Simulation summary

According to r²SCAN+rVV10, Rh(Ge) in cristobalite-like germanium(IV) selenide (I-42d) (remark: this charge state isn't settled) has a Q_Bader(Rh), q = -1 of 0.26 e.
According to r²SCAN+rVV10, Rh on Al's site in AlSb (F-43m) has a Q_Bader(Rh), q = +2 of -0.37 e and a Q_Bader(Rh), q = +1 of -0.38 e.